GGA-PBEsol gives B1 thallous chloride (+2% biaxial strain parallel to (110), zero out-of-plane strain) (remark: without LO-TO splitting) a highest zone-center phonon frequency of 67 cm⁻¹. When unstrained TlCl (Pm-3m) is measured, the zone-centre TO phonon is 63 cm⁻¹ (infrared reflectivity oscillator fit).
DFT-LDA predicts that Cs2KHfOF5 in I4mm (remark: without LO-TO splitting) has a highest zone-center phonon frequency of 783 cm⁻¹.